Calculated properties

intermetallic LuTl3 (Pm-3m) by LDA -> ΔHf -0.25 eV atom⁻¹
Mg3TiB8 (magnesium titanium boride) (P6/mmm) by LDA (remark: doubtful: it includes the strain energy of another functional's geometry) -> ΔHf -0.26 eV atom⁻¹